Y5Th2Sc2 [Cmcm] by r2SCAN+rVV10 (remark: the magnetic order is undecided) => net magnetic moment 0.17 μB/atom
NiNb7V7AsO32 [P1] by r2SCAN+U => net magnetic moment 0.02 μB/atom
PbHf3O8 [P2] by r²SCAN => net magnetic moment 0.00 μB/atom
KNa2LaPd6B2 [R-3m] by r²SCAN => net magnetic moment 0.00 μB/atom
double perovskite Ba<sub>2</sub>CaTeO<sub>6</sub> by HSE => net magnetic moment 0.00 μB/atom
titanium vanadium carbide TiVC<sub>2</sub> [#227] by r²SCAN => net magnetic moment 0.00 μB/atom
Zn<sub>3</sub>Al<sub>2</sub>Sb<sub>2</sub>Te<sub>3</sub> [#5] by r2SCAN+rVV10 => net magnetic moment 0.00 μB/atom
CdZn4S5 [P3m1] by r2SCAN+rVV10 => net magnetic moment 0.00 μB/atom
β-InSe by rev-vdW-DF2 => net magnetic moment 0.00 μB/atom
BeGeAs2 [I-42d] by HSE => net magnetic moment 0.00 μB/atom
GaAlN2 [Pna21] by HSE => net magnetic moment 0.00 μB/atom
Pd11Ag24As [Cm] by r²SCAN => net magnetic moment 0.00 μB/atom
nickel phosphide NiP<sub>2</sub> [#58] by r²SCAN => net magnetic moment 0.00 μB/atom
NdMgAlGeTe<sub>2</sub> [#166] by r²SCAN (remark: 4f moments left out) => net magnetic moment 0.00 μB/atom
potassium beryllium arsenide KBeAs [#194] by r2SCAN+rVV10 => net magnetic moment 0.00 μB/atom
Rb2Ir2Pt2GeSiAs2 [C2] by GGA-PBEsol => net magnetic moment 0.00 μB/atom
scandium tantalum carbide ScTa<sub>3</sub>C<sub>3</sub> [#63] by GGA-PBEsol => net magnetic moment 0.00 μB/atom
lithium aluminum carbide LiAlC [#62] by r2SCAN+rVV10 => net magnetic moment 0.00 μB/atom
Hf5BN3 [R3m] by r²SCAN => net magnetic moment 0.00 μB/atom
manganese nitride Mn<sub>3</sub>N [#63] by r²SCAN => net magnetic moment 0.80 μB/atom
intermetallic W<sub>2</sub>NiPt<sub>3</sub> [#11] by r²SCAN => net magnetic moment 0.00 μB/atom
PdSiO3 [Pmma] by HSE06+D3 => net magnetic moment 0.00 μB/atom
calcium iridium phosphide CaIr<sub>2</sub>P<sub>2</sub> [#154] by r2SCANh => net magnetic moment 0.00 μB/atom
lutetium magnesium hafnium telluride Lu<sub>2</sub>MgHfTe<sub>6</sub> [#162] by r2SCAN+rVV10 => net magnetic moment 0.00 μB/atom